DFT results

formula & symmetry & theory & result \\
\hline
hexagonal Al6 Ga2 Ni1 & P$\bar{6}$2m, hexagonal & r2SCAN & states at the Fermi level per eV per atom of its element (Ni 3d) 0.12; states at the Fermi level per eV per atom of its element (Ga 4s) 0.019; states at the Fermi level per eV per atom of its element (Ga 4p) 0.18; states at the Fermi level per eV per atom of its element (Al 3p) 0.13 \\
L21 Pd$_{2}$MnIn & - & r2SCAN & states at the Fermi level per eV per atom of its element (Pd 4d) 0.23; states at the Fermi level per eV per atom of its element (Mn 3d) 0.29; states at the Fermi level per eV per atom of its element (In 5s) 0.074; states at the Fermi level per eV per atom of its element (In 5p) 0.53 \\
monoclinic Ga8 Pd3 Sr3 & C2/m, monoclinic & r2SCAN & states at the Fermi level per eV per atom of its element (Sr 4d) 0.29; states at the Fermi level per eV per atom of its element (Pd 4d) 0.17; states at the Fermi level per eV per atom of its element (Ga 4s) 0.048; states at the Fermi level per eV per atom of its element (Ga 4p) 0.29 \\
monoclinic Co1 Ni2 Sn4 & C2/m, monoclinic & r2SCAN & states at the Fermi level per eV per atom of its element (Co 3d) 0.87; states at the Fermi level per eV per atom of its element (Ni 3d) 0.46; states at the Fermi level per eV per atom of its element (Sn 5s) 0.051; states at the Fermi level per eV per atom of its element (Sn 5p) 0.33 \\
rhombohedral Au12 Cu6 Pd1 & R$\bar{3}$, rhombohedral & r2SCAN & states at the Fermi level per eV per atom of its element (Pd 4d) 0.39; states at the Fermi level per eV per atom of its element (Cu 3d) 0.096; states at the Fermi level per eV per atom of its element (Au 5d) 0.087 \\
orthorhombic Hf3 Ir5 & Cmmm, orthorhombic & r2SCAN & states at the Fermi level per eV per atom of its element (Hf 5d) 0.23; states at the Fermi level per eV per atom of its element (Ir 5d) 0.46 \\
orthorhombic Cu2 Yb1 & Imma, orthorhombic & r2SCAN & states at the Fermi level per eV per atom of its element (Yb 5d) 0.46; states at the Fermi level per eV per atom of its element (Yb 4f) 0.74; states at the Fermi level per eV per atom of its element (Cu 3d) 0.058 \\
NaHf2Te4 & P2/m & r2SCAN+rVV10 & states at the Fermi level per eV per atom of its element (Hf 5d) 0.95; states at the Fermi level per eV per atom of its element (Te 5s) 0.005; states at the Fermi level per eV per atom of its element (Te 5p) 0.097 \\
Cu3Zn & Pm-3m & r2SCAN & states at the Fermi level per eV per atom of its element (Cu 3d) 0.094; states at the Fermi level per eV per atom of its element (Zn 3d) 0.006 \\
tetragonal B2 Eu1 Ir2 La1 N2 & P4mm, tetragonal & r2SCAN & states at the Fermi level per eV per atom of its element (La 5d) 0.13; states at the Fermi level per eV per atom of its element (La 4f) 0.033; states at the Fermi level per eV per atom of its element (Eu 5d) 0.13; states at the Fermi level per eV per atom of its element (Eu 4f) 3.08; states at the Fermi level per eV per atom of its element (Ir 5d) 0.35; states at the Fermi level per eV per atom of its element (B 2p) 0.13 \\
hexagonal Co12 La2 Si7 & P$\bar{6}$, hexagonal & r2SCAN & states at the Fermi level per eV per atom of its element (La 5d) 0.63; states at the Fermi level per eV per atom of its element (La 4f) 0.084; states at the Fermi level per eV per atom of its element (Co 3d) 0.77; states at the Fermi level per eV per atom of its element (Si 3p) 0.28 \\
tetragonal Mo2 Rh1 V3 & P4/mmm, tetragonal & r2SCAN & states at the Fermi level per eV per atom of its element (V 3d) 0.73; states at the Fermi level per eV per atom of its element (Mo 4d) 0.42; states at the Fermi level per eV per atom of its element (Rh 4d) 0.75 \\
Zr6Pt2C & P21/c & r2SCAN & states at the Fermi level per eV per atom of its element (Zr 4d) 0.69; states at the Fermi level per eV per atom of its element (Pt 5d) 0.16; states at the Fermi level per eV per atom of its element (C 2p) 0.085 \\
Zr2O & Pnnm & r2SCAN & states at the Fermi level per eV per atom of its element (Zr 4d) 0.48; states at the Fermi level per eV per atom of its element (O 2p) 0.045 \\
SrCu2Zn2 & I4/mmm & r2SCAN & states at the Fermi level per eV per atom of its element (Sr 4d) 0.77; states at the Fermi level per eV per atom of its element (Cu 3d) 0.073; states at the Fermi level per eV per atom of its element (Zn 3d) 0.006 \\
tetragonal Ag1 Cu1 Y2 & P4/mmm, tetragonal & r2SCAN & states at the Fermi level per eV per atom of its element (Y 4d) 0.75; states at the Fermi level per eV per atom of its element (Cu 3d) 0.094; states at the Fermi level per eV per atom of its element (Ag 4d) 0.053 \\
LaMg7Ni5 & Imm2 & r2SCAN & states at the Fermi level per eV per atom of its element (La 5d) 1.12; states at the Fermi level per eV per atom of its element (La 4f) 0.059; states at the Fermi level per eV per atom of its element (Ni 3d) 0.50 \\
tetragonal Bi2 Ga2 Zn1 & P4/mbm, tetragonal & r2SCAN & states at the Fermi level per eV per atom of its element (Zn 3d) 0.007; states at the Fermi level per eV per atom of its element (Ga 4s) 0.092; states at the Fermi level per eV per atom of its element (Ga 4p) 0.46; states at the Fermi level per eV per atom of its element (Bi 6s) 0.037; states at the Fermi level per eV per atom of its element (Bi 6p) 0.49 \\
monoclinic N1 Sc1 Zr4 & C2/c, monoclinic & r2SCAN & states at the Fermi level per eV per atom of its element (Sc 3d) 1.25; states at the Fermi level per eV per atom of its element (Zr 4d) 0.90; states at the Fermi level per eV per atom of its element (N 2p) 0.13 \\
orthorhombic Cu3 Ga1 Sr4 & Pmm2, orthorhombic & r2SCAN & states at the Fermi level per eV per atom of its element (Sr 4d) 0.72; states at the Fermi level per eV per atom of its element (Cu 3d) 0.075; states at the Fermi level per eV per atom of its element (Ga 4s) 0.023; states at the Fermi level per eV per atom of its element (Ga 4p) 1.12 \\
orthorhombic Ru3 Y2 Zr1 & Cmmm, orthorhombic & r2SCAN & states at the Fermi level per eV per atom of its element (Y 4d) 0.35; states at the Fermi level per eV per atom of its element (Zr 4d) 0.40; states at the Fermi level per eV per atom of its element (Ru 4d) 0.39 \\
monoclinic Ga4 Sn1 Zn4 & C2/m, monoclinic & r2SCAN & states at the Fermi level per eV per atom of its element (Zn 3d) 0.009; states at the Fermi level per eV per atom of its element (Ga 4s) 0.068; states at the Fermi level per eV per atom of its element (Ga 4p) 0.31; states at the Fermi level per eV per atom of its element (Sn 5s) 0.061; states at the Fermi level per eV per atom of its element (Sn 5p) 0.44 \\
VAl28 & I-43m & r2SCAN & states at the Fermi level per eV per atom of its element (V 3d) 1.39; states at the Fermi level per eV per atom of its element (Al 3p) 0.27 \\
orthorhombic Ag14 Mg1 Sb1 & Amm2, orthorhombic & r2SCAN & states at the Fermi level per eV per atom of its element (Ag 4d) 0.035; states at the Fermi level per eV per atom of its element (Sb 5s) 0.047; states at the Fermi level per eV per atom of its element (Sb 5p) 0.44 \\
Pd8BAs2 & C2/m & r2SCAN & states at the Fermi level per eV per atom of its element (Pd 4d) 0.27; states at the Fermi level per eV per atom of its element (B 2p) 0.26; states at the Fermi level per eV per atom of its element (As 4s) 0.078; states at the Fermi level per eV per atom of its element (As 4p) 0.38 \\
tetragonal Pd4 Ti4 Zn1 & I4/mmm, tetragonal & r2SCAN & states at the Fermi level per eV per atom of its element (Ti 3d) 1.19; states at the Fermi level per eV per atom of its element (Pd 4d) 0.28; states at the Fermi level per eV per atom of its element (Zn 3d) 0.016 \\
orthorhombic Cu1 Mn4 Pd5 & Pmmm, orthorhombic & r2SCAN & states at the Fermi level per eV per atom of its element (Mn 3d) 0.10; states at the Fermi level per eV per atom of its element (Pd 4d) 0.058; states at the Fermi level per eV per atom of its element (Cu 3d) 0.10 \\
cubic Bi1 O8 Pd6 & Fm$\bar{3}$m, cubic & r2SCAN & states at the Fermi level per eV per atom of its element (Bi 6s) 0.46; states at the Fermi level per eV per atom of its element (Bi 6p) 0.008; states at the Fermi level per eV per atom of its element (Pd 4d) 0.27; states at the Fermi level per eV per atom of its element (O 2p) 0.34 \\
3R-Ta$_{2}$CS$_{2}$ & - & r2SCAN+rVV10 & states at the Fermi level per eV per atom of its element (Ta 5d) 0.37; states at the Fermi level per eV per atom of its element (C 2p) 0.12; states at the Fermi level per eV per atom of its element (S 3p) 0.23 \\
monoclinic O1 Sc6 Zr2 & C2/m, monoclinic & r2SCAN & states at the Fermi level per eV per atom of its element (Sc 3d) 1.02; states at the Fermi level per eV per atom of its element (Zr 4d) 0.97; states at the Fermi level per eV per atom of its element (O 2p) 0.029 \\
monoclinic Au5 Sb2 Sn1 & P2$_{1}$/m, monoclinic & r2SCAN & states at the Fermi level per eV per atom of its element (Au 5d) 0.10; states at the Fermi level per eV per atom of its element (Sn 5s) 0.071; states at the Fermi level per eV per atom of its element (Sn 5p) 0.51; states at the Fermi level per eV per atom of its element (Sb 5s) 0.050; states at the Fermi level per eV per atom of its element (Sb 5p) 0.50 \\
hexagonal Au5 Sr1 & P6/mmm, hexagonal & r2SCAN & states at the Fermi level per eV per atom of its element (Sr 4d) 0.37; states at the Fermi level per eV per atom of its element (Au 5d) 0.097 \\